Compound; Space group; Case; Theory; Remark; Highest zone-center phonon frequency [cm-1]
HgCu4; I4/m, tetragonal; -1% uniaxial strain along [110]; r²SCAN; without LO-TO splitting; 198